Relaxed structures from a DFT study of Co(CO)4 adsorbed on Co/Si-terminated CoSi(100) precovered with 2.6 N(CH3)2 per nm²

They can include metastable forms and reference structures, such as a clean host or a free molecule. Learned potentials proposed many of the starting structures, and made any amorphous part.

A slab (C10Co49H18N3O4Si48), relaxed in rev-vdW-DF2 with the first 48 atoms held:
132
Lattice="12.4992 0 0 -3.1248 9.3744 0 0 0 27.5" pbc="T T F"
Co 0 2.219 6
Co 6.25 2.219 6
Co 3.125 5.344 6
Co 9.374 5.344 6
Co 0 8.469 6
Co 6.25 8.469 6
Si 0.983 0 6.055
Si 7.232 0 6.055
Si 4.107 3.125 6.055
Si 10.357 3.125 6.055
Si 0.983 6.25 6.055
Si 7.232 6.25 6.055
Si 4.687 0.58 6.874
Si 10.937 0.58 6.874
Co 2.468 1.562 6.929
Co 8.718 1.562 6.929
Si 1.562 3.704 6.874
Si 7.812 3.704 6.874
Co -0.657 4.687 6.929
Co 5.593 4.687 6.929
Si -1.562 6.829 6.874
Si 4.687 6.829 6.874
Co 2.468 7.812 6.929
Co 8.718 7.812 6.929
Co 4.687 2.468 8.21
Co 10.937 2.468 8.21
Co 1.562 5.593 8.21
Co 7.812 5.593 8.21
Co -1.562 8.718 8.21
Co 4.687 8.718 8.21
Si 0.58 1.562 8.264
Si 6.829 1.562 8.264
Si 3.704 4.687 8.264
Si 9.954 4.687 8.264
Si 0.58 7.812 8.264
Si 6.829 7.812 8.264
Co 5.344 0 9.138
Co 11.594 0 9.138
Si 3.125 0.983 9.084
Si 9.374 0.983 9.084
Co 2.219 3.125 9.138
Co 8.469 3.125 9.138
Si 0 4.107 9.084
Si 6.25 4.107 9.084
Co -0.906 6.25 9.138
Co 5.344 6.25 9.138
Si 3.125 7.232 9.084
Si 9.374 7.232 9.084
Co 0.002 2.222 10.419
Co 6.272 2.233 10.429
Co 9.379 5.324 10.43
Co 3.147 5.351 10.413
Co 0.016 8.474 10.415
Co 6.267 8.457 10.424
Si 7.251 0.003 10.475
Si 10.361 3.109 10.503
Si 4.117 3.153 10.472
Si 0.981 6.244 10.481
Si 7.234 6.225 10.511
Si -2.15 9.368 10.479
Si 4.689 0.58 11.283
Si 10.971 0.551 11.316
Co 2.444 1.584 11.302
Si 1.563 3.691 11.301
Si 7.845 3.675 11.343
Co -0.632 4.649 11.339
Si -1.553 6.797 11.29
Si 4.696 6.817 11.313
Co 2.46 7.824 11.3
Co 8.742 7.751 11.344
Co 8.774 1.517 11.352
Co 5.595 4.677 11.405
Co 4.728 2.47 12.562
Co 10.989 2.497 12.633
Co 1.596 5.564 12.575
Co 7.826 5.587 12.647
Co -1.54 8.711 12.565
Co 4.714 8.726 12.593
Si 6.863 1.525 12.725
Si 0.567 1.519 12.828
Si 9.941 4.649 12.791
Si 0.588 7.769 12.79
Si 6.825 7.777 12.78
Si 3.693 4.629 12.862
Si 3.121 0.895 13.349
Co -0.894 6.2 13.415
Si 3.147 7.217 13.392
Co 8.484 9.26 13.43
Co 5.259 0.031 13.516
Co 8.482 2.997 13.517
Co 5.255 6.189 13.512
Si 9.544 0.849 13.573
Co 2.218 2.992 13.611
Si 6.381 3.929 13.576
Si 0.061 4.07 13.602
Si 9.517 7.144 13.604
C 4.924 4.848 14.928
Co 4.546 3.009 15.021
C 4.828 1.165 15.125
N 8.953 1.538 15.142
N -0.403 5.09 15.097
N 8.937 8.021 15.117
H 7.205 0.368 15.231
C 1.938 2.771 15.316
H 1.627 5.697 15.314
H 7.094 6.989 15.341
H -1.647 8.892 15.397
H 10.099 4.462 15.469
H 10.88 2.323 15.555
O 5.066 5.851 15.626
O 4.973 0.173 15.798
C 7.874 0.903 15.906
C 0.696 5.681 15.894
C -1.54 4.888 16.002
C 7.862 7.471 15.955
C -2.543 8.645 15.981
C 10.013 1.918 16.089
H 0.439 6.718 16.168
H 0.184 0.198 16.424
O 1.545 2.57 16.398
H -1.838 5.862 16.423
H 7.308 1.658 16.474
H 7.39 8.274 16.544
H 8.291 0.163 16.614
H 10.336 1.035 16.669
H 8.266 6.719 16.658
H 9.622 2.662 16.799
C 4.563 3.113 16.756
H -1.256 4.226 16.838
H 0.853 5.093 16.814
H -2.259 7.963 16.804
O 4.62 3.177 17.907

A slab (C10Co49H18N3O4Si48, net moment 0.3 μB), relaxed in rev-vdW-DF2 with the first 48 atoms held:
132
Lattice="12.4992 0 0 -3.1248 9.3744 0 0 0 27.5" pbc="T T F"
Co 0 2.219 6
Co 6.25 2.219 6
Co 3.125 5.344 6
Co 9.374 5.344 6
Co 0 8.469 6
Co 6.25 8.469 6
Si 0.983 0 6.055
Si 7.232 0 6.055
Si 4.107 3.125 6.055
Si 10.357 3.125 6.055
Si 0.983 6.25 6.055
Si 7.232 6.25 6.055
Si 4.687 0.58 6.874
Si 10.937 0.58 6.874
Co 2.468 1.562 6.929
Co 8.718 1.562 6.929
Si 1.562 3.704 6.874
Si 7.812 3.704 6.874
Co -0.657 4.687 6.929
Co 5.593 4.687 6.929
Si -1.562 6.829 6.874
Si 4.687 6.829 6.874
Co 2.468 7.812 6.929
Co 8.718 7.812 6.929
Co 4.687 2.468 8.21
Co 10.937 2.468 8.21
Co 1.562 5.593 8.21
Co 7.812 5.593 8.21
Co -1.562 8.718 8.21
Co 4.687 8.718 8.21
Si 0.58 1.562 8.264
Si 6.829 1.562 8.264
Si 3.704 4.687 8.264
Si 9.954 4.687 8.264
Si 0.58 7.812 8.264
Si 6.829 7.812 8.264
Co 5.344 0 9.138
Co 11.594 0 9.138
Si 3.125 0.983 9.084
Si 9.374 0.983 9.084
Co 2.219 3.125 9.138
Co 8.469 3.125 9.138
Si 0 4.107 9.084
Si 6.25 4.107 9.084
Co -0.906 6.25 9.138
Co 5.344 6.25 9.138
Si 3.125 7.232 9.084
Si 9.374 7.232 9.084
Co 0.019 2.216 10.43
Co 6.272 2.238 10.419
Co 3.143 5.335 10.401
Co 9.38 5.351 10.43
Co 0.004 8.466 10.406
Co 6.268 8.47 10.426
Si 7.236 0.016 10.468
Si 4.118 3.121 10.479
Si 10.362 3.116 10.492
Si 0.98 6.222 10.466
Si 7.235 6.261 10.507
Si -2.145 9.369 10.513
Si 4.691 0.539 11.309
Si 10.946 0.566 11.328
Co 8.729 1.55 11.307
Si 1.599 3.664 11.318
Si 7.798 3.707 11.318
Co -0.629 4.641 11.347
Si -1.548 6.811 11.316
Si 4.692 6.827 11.293
Co 2.468 7.785 11.258
Co 2.465 1.544 11.355
Co 5.585 4.686 11.373
Co 8.743 7.8 11.388
Co 4.724 2.415 12.55
Co 10.985 2.475 12.612
Co 1.59 5.558 12.57
Co 7.826 5.634 12.632
Co -1.499 8.735 12.629
Co 4.693 8.742 12.564
Si 9.939 4.7 12.74
Si 0.585 7.738 12.724
Si 3.722 4.653 12.813
Si 6.804 7.811 12.783
Si 0.597 1.525 12.881
Si 6.841 1.543 12.854
Co 8.44 3.1 13.414
Si 3.133 7.157 13.386
Si 9.41 0.974 13.484
Co 2.332 3.018 13.535
Co -0.91 6.166 13.467
Co 5.26 6.245 13.536
Co 2.238 9.211 13.452
Si 3.262 0.858 13.585
Si 0.109 4.003 13.552
Si 6.302 4.104 13.605
Si 9.538 7.185 13.617
Co 8.366 9.353 13.564
N 4.262 0.261 15.077
N -0.527 4.777 15.092
N 8.907 8.055 15.113
C 3.466 3.717 15.158
H 10.064 3.825 15.196
C 4.986 6.744 15.297
H 0.061 7.824 15.323
H 5.383 2.029 15.377
H 7.32 6.694 15.388
H -1.866 9.261 15.371
H 1.356 5.65 15.537
O 2.555 3.062 15.614
Co 4.943 4.772 15.599
C 5.051 1.157 15.94
C 10.849 4.216 15.86
C 0.69 8.512 15.907
C 7.946 7.365 15.983
O 4.862 7.684 16.01
C -2.654 8.797 15.973
C 0.48 5.248 16.063
C 6.455 4.15 16.248
H 5.935 0.611 16.313
H 1.57 7.965 16.284
H 12.421 0.214 16.511
H 11.195 3.385 16.502
H 10.409 5 16.499
H 7.307 8.09 16.509
H 0.798 4.421 16.719
H 0.041 6.037 16.693
H 8.49 6.757 16.729
H -2.2 8.12 16.721
H 4.447 1.494 16.802
O 7.401 3.767 16.808
H 0.112 8.887 16.77
C 4.168 5.134 17.132
O 3.656 5.323 18.15

A slab (C10Co49H18N3O4Si48), relaxed in rev-vdW-DF2 with the first 48 atoms held:
132
Lattice="12.4992 0 0 -3.1248 9.3744 0 0 0 27.5" pbc="T T F"
Co 0 2.219 6
Co 6.25 2.219 6
Co 3.125 5.344 6
Co 9.374 5.344 6
Co 0 8.469 6
Co 6.25 8.469 6
Si 0.983 0 6.055
Si 7.232 0 6.055
Si 4.107 3.125 6.055
Si 10.357 3.125 6.055
Si 0.983 6.25 6.055
Si 7.232 6.25 6.055
Si 4.687 0.58 6.874
Si 10.937 0.58 6.874
Co 2.468 1.562 6.929
Co 8.718 1.562 6.929
Si 1.562 3.704 6.874
Si 7.812 3.704 6.874
Co -0.657 4.687 6.929
Co 5.593 4.687 6.929
Si -1.562 6.829 6.874
Si 4.687 6.829 6.874
Co 2.468 7.812 6.929
Co 8.718 7.812 6.929
Co 4.687 2.468 8.21
Co 10.937 2.468 8.21
Co 1.562 5.593 8.21
Co 7.812 5.593 8.21
Co -1.562 8.718 8.21
Co 4.687 8.718 8.21
Si 0.58 1.562 8.264
Si 6.829 1.562 8.264
Si 3.704 4.687 8.264
Si 9.954 4.687 8.264
Si 0.58 7.812 8.264
Si 6.829 7.812 8.264
Co 5.344 0 9.138
Co 11.594 0 9.138
Si 3.125 0.983 9.084
Si 9.374 0.983 9.084
Co 2.219 3.125 9.138
Co 8.469 3.125 9.138
Si 0 4.107 9.084
Si 6.25 4.107 9.084
Co -0.906 6.25 9.138
Co 5.344 6.25 9.138
Si 3.125 7.232 9.084
Si 9.374 7.232 9.084
Co 0.02 2.216 10.43
Co 6.272 2.238 10.419
Co 3.144 5.336 10.401
Co 9.38 5.349 10.43
Co 0.005 8.467 10.406
Co 6.268 8.47 10.426
Si 7.236 0.017 10.468
Si 4.118 3.121 10.479
Si 10.363 3.115 10.491
Si 0.981 6.222 10.466
Si 7.235 6.26 10.507
Si -2.145 9.369 10.512
Si 4.692 0.539 11.309
Si 10.948 0.566 11.331
Co 8.729 1.55 11.309
Si 1.599 3.664 11.318
Si 7.798 3.707 11.319
Co -0.629 4.642 11.345
Si -1.548 6.811 11.316
Si 4.693 6.827 11.293
Co 2.468 7.785 11.258
Co 2.464 1.544 11.356
Co 5.585 4.686 11.374
Co 8.745 7.797 11.382
Co 4.724 2.416 12.55
Co 10.983 2.482 12.609
Co 1.591 5.557 12.57
Co 7.827 5.635 12.632
Co -1.5 8.734 12.629
Co 4.694 8.743 12.564
Si 9.939 4.7 12.74
Si 0.585 7.737 12.724
Si 3.723 4.652 12.816
Si 6.806 7.812 12.782
Si 0.592 1.522 12.88
Si 6.842 1.543 12.854
Co 8.44 3.099 13.415
Si 3.133 7.157 13.386
Si 9.419 0.973 13.486
Co 2.331 3.016 13.534
Co -0.911 6.167 13.468
Co 5.261 6.246 13.535
Co 2.239 9.211 13.452
Si 3.262 0.857 13.585
Si 0.107 4.003 13.552
Si 6.303 4.105 13.606
Si 9.538 7.188 13.619
Co 8.367 9.346 13.559
N 4.263 0.261 15.076
N -0.528 4.777 15.092
N 8.91 8.056 15.117
C 3.462 3.716 15.157
H 10.062 3.825 15.196
C 4.992 6.75 15.295
H 0.064 7.823 15.324
H 5.383 2.03 15.375
H 7.323 6.696 15.392
H -1.863 9.263 15.372
H 1.356 5.648 15.537
O 2.553 3.059 15.614
Co 4.934 4.779 15.599
C 5.052 1.157 15.939
C 10.848 4.215 15.86
C 0.694 8.511 15.907
C 7.951 7.364 15.988
O 4.873 7.693 16.005
C -2.65 8.798 15.976
C 0.48 5.247 16.063
H 5.937 0.613 16.311
C 6.439 4.151 16.259
H 1.575 7.965 16.282
H 12.426 0.214 16.516
H 11.195 3.383 16.5
H 10.409 4.998 16.501
H 7.315 8.088 16.518
H 0.796 4.419 16.719
H 0.041 6.035 16.694
H 8.498 6.752 16.729
H -2.193 8.119 16.721
H 4.449 1.494 16.802
O 7.38 3.764 16.824
H 0.116 8.885 16.77
C 4.145 5.155 17.121
O 3.621 5.356 18.131

A slab (C10Co49H18N3O4Si48), relaxed in rev-vdW-DF2 with the first 48 atoms held:
132
Lattice="12.4992 0 0 -3.1248 9.3744 0 0 0 27.5" pbc="T T F"
Co 0 2.219 6
Co 6.25 2.219 6
Co 3.125 5.344 6
Co 9.374 5.344 6
Co 0 8.469 6
Co 6.25 8.469 6
Si 0.983 0 6.055
Si 7.232 0 6.055
Si 4.107 3.125 6.055
Si 10.357 3.125 6.055
Si 0.983 6.25 6.055
Si 7.232 6.25 6.055
Si 4.687 0.58 6.874
Si 10.937 0.58 6.874
Co 2.468 1.562 6.929
Co 8.718 1.562 6.929
Si 1.562 3.704 6.874
Si 7.812 3.704 6.874
Co -0.657 4.687 6.929
Co 5.593 4.687 6.929
Si -1.562 6.829 6.874
Si 4.687 6.829 6.874
Co 2.468 7.812 6.929
Co 8.718 7.812 6.929
Co 4.687 2.468 8.21
Co 10.937 2.468 8.21
Co 1.562 5.593 8.21
Co 7.812 5.593 8.21
Co -1.562 8.718 8.21
Co 4.687 8.718 8.21
Si 0.58 1.562 8.264
Si 6.829 1.562 8.264
Si 3.704 4.687 8.264
Si 9.954 4.687 8.264
Si 0.58 7.812 8.264
Si 6.829 7.812 8.264
Co 5.344 0 9.138
Co 11.594 0 9.138
Si 3.125 0.983 9.084
Si 9.374 0.983 9.084
Co 2.219 3.125 9.138
Co 8.469 3.125 9.138
Si 0 4.107 9.084
Si 6.25 4.107 9.084
Co -0.906 6.25 9.138
Co 5.344 6.25 9.138
Si 3.125 7.232 9.084
Si 9.374 7.232 9.084
Co 0.019 2.225 10.432
Co 6.273 2.227 10.42
Co 3.142 5.344 10.405
Co 9.377 5.34 10.42
Co 0.007 8.471 10.417
Co 6.27 8.465 10.427
Si 0.983 0.008 10.5
Si 7.245 0.003 10.491
Si 4.115 3.12 10.476
Si 10.361 3.112 10.488
Si 0.981 6.234 10.469
Si 7.228 6.247 10.493
Si 4.696 0.544 11.313
Si 10.945 0.557 11.343
Co 8.733 1.524 11.328
Si 1.586 3.681 11.32
Si 7.807 3.678 11.309
Co -0.639 4.661 11.338
Si -1.562 6.822 11.311
Si 4.703 6.832 11.315
Co 2.489 7.797 11.273
Co 8.741 7.796 11.32
Co 2.461 1.559 11.351
Co 5.579 4.678 11.368
Co 4.717 2.41 12.551
Co 10.977 2.479 12.591
Co 1.575 5.583 12.575
Co 7.813 5.59 12.606
Co 4.747 8.75 12.635
Co -1.513 8.757 12.632
Si 9.944 4.683 12.743
Si 0.579 7.752 12.711
Si 3.706 4.677 12.775
Si 6.843 7.762 12.793
Si 0.608 1.545 12.888
Si 6.834 1.527 12.863
Co 8.469 3.061 13.406
Si 3.143 7.173 13.399
Co 2.32 3.065 13.536
Co -0.943 6.21 13.481
Si 9.457 7.172 13.492
Co 2.202 9.209 13.488
Co 8.498 9.253 13.497
Si 3.219 0.906 13.564
Si 9.485 0.946 13.624
Si 0.066 4.03 13.558
Si 6.309 4.051 13.566
Co 5.25 6.213 13.585
N 4.118 0.268 15.072
N 10.535 0.386 15.098
C 3.501 3.681 15.129
N -0.522 4.924 15.085
H 11.402 2.295 15.302
H 10.007 4.123 15.296
H -0.255 7.929 15.267
H 5.409 1.911 15.436
C 4.749 6.526 15.359
H 6.682 7.795 15.412
H 1.427 5.685 15.486
O 2.569 3.079 15.616
Co 5.08 4.607 15.595
C 11.158 1.43 15.924
C 10.779 4.628 15.893
C 0.342 8.612 15.891
C 4.954 1.078 15.977
C 0.544 5.325 16.029
C 7.049 8.646 15.989
C 6.679 4.057 16.082
O 4.328 7.356 16.104
H 10.357 5.573 16.275
H 5.75 0.436 16.392
H 12.09 1.043 16.371
H 1.113 8.043 16.431
H 7.949 8.325 16.541
O 7.68 3.713 16.573
H -0.332 9.092 16.624
H 10.469 1.733 16.733
H 0.827 4.469 16.663
H 0.169 6.125 16.683
H 6.272 8.956 16.708
H 4.349 1.481 16.808
H 11.037 3.99 16.754
C 4.489 4.72 17.244
O 4.101 4.743 18.331

A slab (C10Co49H18N3O4Si48), relaxed in rev-vdW-DF2 with the first 48 atoms held:
132
Lattice="12.4992 0 0 -3.1248 9.3744 0 0 0 27.5" pbc="T T F"
Co 0 2.219 6
Co 6.25 2.219 6
Co 3.125 5.344 6
Co 9.374 5.344 6
Co 0 8.469 6
Co 6.25 8.469 6
Si 0.983 0 6.055
Si 7.232 0 6.055
Si 4.107 3.125 6.055
Si 10.357 3.125 6.055
Si 0.983 6.25 6.055
Si 7.232 6.25 6.055
Si 4.687 0.58 6.874
Si 10.937 0.58 6.874
Co 2.468 1.562 6.929
Co 8.718 1.562 6.929
Si 1.562 3.704 6.874
Si 7.812 3.704 6.874
Co -0.657 4.687 6.929
Co 5.593 4.687 6.929
Si -1.562 6.829 6.874
Si 4.687 6.829 6.874
Co 2.468 7.812 6.929
Co 8.718 7.812 6.929
Co 4.687 2.468 8.21
Co 10.937 2.468 8.21
Co 1.562 5.593 8.21
Co 7.812 5.593 8.21
Co -1.562 8.718 8.21
Co 4.687 8.718 8.21
Si 0.58 1.562 8.264
Si 6.829 1.562 8.264
Si 3.704 4.687 8.264
Si 9.954 4.687 8.264
Si 0.58 7.812 8.264
Si 6.829 7.812 8.264
Co 5.344 0 9.138
Co 11.594 0 9.138
Si 3.125 0.983 9.084
Si 9.374 0.983 9.084
Co 2.219 3.125 9.138
Co 8.469 3.125 9.138
Si 0 4.107 9.084
Si 6.25 4.107 9.084
Co -0.906 6.25 9.138
Co 5.344 6.25 9.138
Si 3.125 7.232 9.084
Si 9.374 7.232 9.084
Co 0.008 2.224 10.431
Co 6.269 2.23 10.409
Co 3.14 5.349 10.412
Co 9.396 5.34 10.437
Co 0.015 8.459 10.411
Co 6.258 8.472 10.432
Si 7.227 0.002 10.485
Si 4.115 3.12 10.464
Si 10.358 3.125 10.504
Si 0.983 6.247 10.498
Si 7.247 6.252 10.481
Si -2.14 9.36 10.505
Si 4.686 0.546 11.32
Si 10.952 0.568 11.307
Co 2.485 1.517 11.303
Co 8.702 1.568 11.337
Si 1.576 3.687 11.28
Si 7.819 3.696 11.324
Co 5.613 4.692 11.302
Si -1.538 6.822 11.304
Si 4.673 6.81 11.339
Co 2.468 7.792 11.322
Co -0.641 4.679 11.351
Co 8.744 7.783 11.355
Co 4.733 2.48 12.543
Co 10.974 2.464 12.612
Co 1.623 5.595 12.613
Co 7.84 5.595 12.617
Co -1.503 8.704 12.626
Co 4.68 8.715 12.598
Si 3.741 4.659 12.748
Si 6.797 7.759 12.742
Si 0.609 1.506 12.841
Si 6.841 1.532 12.818
Si 9.937 4.649 12.825
Si 0.604 7.755 12.845
Si 9.46 0.861 13.435
Co 2.249 3.051 13.356
Si 0.159 3.98 13.485
Si 6.286 4.075 13.476
Co -0.916 6.13 13.548
Co 5.309 6.145 13.547
Co 2.219 9.309 13.472
Co 8.413 9.314 13.489
Si 3.223 0.948 13.558
Si 3.135 7.201 13.61
Si 9.47 7.159 13.581
Co 8.456 2.959 13.679
Co 10.863 4.104 14.944
N 4.217 0.546 15.084
N 4.02 6.58 15.122
N 8.829 8.028 15.069
C 8.138 2.331 15.275
H 4.965 2.526 15.272
H 3.063 4.679 15.274
H 6.996 6.986 15.292
C -0.84 5.846 15.37
H 0.238 8.027 15.422
H -1.823 9.004 15.382
H 4.864 8.492 15.508
C 4.679 1.679 15.907
C 3.482 5.463 15.924
C 7.7 7.58 15.893
C -0.658 3.086 15.984
C -2.683 8.662 15.966
C 0.702 8.834 15.988
C 9.542 4.468 16.069
C 4.462 7.634 16.059
O 7.928 1.855 16.318
H 7.184 8.462 16.302
O -0.484 6.223 16.436
H -0.02 0.154 16.461
H 5.545 1.371 16.51
H 4.291 5.025 16.532
H 1.59 8.434 16.503
H 3.867 1.999 16.587
H 2.679 5.821 16.591
O -0.002 2.499 16.739
H 8.056 6.954 16.726
H 5.228 7.23 16.736
H -2.347 7.945 16.734
H 3.611 7.974 16.674
H -0.005 9.195 16.755
O 8.834 4.743 16.944

A slab (C10Co49H18N3O4Si48, net moment 0.3 μB), relaxed in rev-vdW-DF2 with the first 48 atoms held:
132
Lattice="12.4992 0 0 -3.1248 9.3744 0 0 0 27.5" pbc="T T F"
Co 0 2.219 6
Co 6.25 2.219 6
Co 3.125 5.344 6
Co 9.374 5.344 6
Co 0 8.469 6
Co 6.25 8.469 6
Si 0.983 0 6.055
Si 7.232 0 6.055
Si 4.107 3.125 6.055
Si 10.357 3.125 6.055
Si 0.983 6.25 6.055
Si 7.232 6.25 6.055
Si 4.687 0.58 6.874
Si 10.937 0.58 6.874
Co 2.468 1.562 6.929
Co 8.718 1.562 6.929
Si 1.562 3.704 6.874
Si 7.812 3.704 6.874
Co -0.657 4.687 6.929
Co 5.593 4.687 6.929
Si -1.562 6.829 6.874
Si 4.687 6.829 6.874
Co 2.468 7.812 6.929
Co 8.718 7.812 6.929
Co 4.687 2.468 8.21
Co 10.937 2.468 8.21
Co 1.562 5.593 8.21
Co 7.812 5.593 8.21
Co -1.562 8.718 8.21
Co 4.687 8.718 8.21
Si 0.58 1.562 8.264
Si 6.829 1.562 8.264
Si 3.704 4.687 8.264
Si 9.954 4.687 8.264
Si 0.58 7.812 8.264
Si 6.829 7.812 8.264
Co 5.344 0 9.138
Co 11.594 0 9.138
Si 3.125 0.983 9.084
Si 9.374 0.983 9.084
Co 2.219 3.125 9.138
Co 8.469 3.125 9.138
Si 0 4.107 9.084
Si 6.25 4.107 9.084
Co -0.906 6.25 9.138
Co 5.344 6.25 9.138
Si 3.125 7.232 9.084
Si 9.374 7.232 9.084
Co 0.018 2.212 10.413
Co 6.269 2.221 10.423
Co 3.135 5.369 10.43
Co 9.392 5.351 10.405
Co 0.012 8.473 10.423
Co 6.26 8.457 10.412
Si 4.115 3.132 10.478
Si 10.363 3.11 10.462
Si 7.231 6.241 10.498
Si 0.984 6.281 10.499
Si -2.143 9.359 10.495
Si 4.104 9.357 10.508
Si 10.941 0.533 11.33
Si 4.7 0.57 11.329
Co 2.473 1.535 11.301
Co 8.731 1.519 11.294
Si 1.555 3.691 11.289
Si 7.829 3.693 11.281
Co -0.649 4.673 11.29
Si -1.551 6.809 11.342
Si 4.689 6.819 11.339
Co 8.735 7.78 11.321
Co 5.62 4.668 11.353
Co 2.463 7.821 11.414
Co 10.963 2.451 12.542
Co 4.717 2.493 12.572
Co 1.579 5.602 12.591
Co 7.87 5.593 12.612
Co -1.541 8.71 12.618
Co 4.753 8.726 12.628
Si 9.99 4.646 12.746
Si 3.686 4.711 12.737
Si 0.592 1.509 12.85
Si 6.856 1.557 12.818
Si 6.84 7.756 12.777
Si 0.604 7.783 12.93
Si 3.189 0.965 13.449
Co 2.203 3.073 13.385
Co 8.485 3.07 13.364
Si 0.076 4.031 13.446
Co -0.904 6.123 13.501
Co 5.297 6.198 13.525
Co 8.466 9.248 13.495
Si 9.447 0.96 13.569
Si 6.36 3.997 13.553
Si 9.426 7.149 13.624
Co 2.249 9.371 13.586
Si 3.214 7.22 13.685
N 10.433 0.459 15.077
N 5.667 4.789 15.065
N -2.097 6.553 15.111
C 5.898 0.547 15.245
H 3.805 3.754 15.196
H 11.328 2.374 15.277
H 9.563 4.605 15.339
H 6.204 8.053 15.398
H -1.334 8.507 15.449
H 7.489 5.78 15.469
Co 2.261 8.006 15.799
O 6.349 1.413 15.919
C 11.018 1.531 15.906
C 4.567 4.201 15.854
C 10.054 5.385 15.942
C 6.686 5.275 16.018
C 1.556 6.386 15.952
C -1.67 7.633 16.02
C 6.771 8.8 15.972
O 1.174 5.354 16.322
H 11.9 1.146 16.443
H -1.528 4.964 16.383
H 4.957 3.407 16.512
H 4.094 4.983 16.466
H 7.593 8.292 16.505
H 10.276 1.885 16.645
H 7.107 4.425 16.587
H 6.227 5.979 16.727
H -0.852 7.273 16.657
H -2.51 7.932 16.675
H 6.1 9.26 16.716
H 9.376 5.686 16.76
C 3.678 7.766 16.824
C 1.134 8.893 16.852
O 3.59 0.11 17.587
O 4.452 7.527 17.653
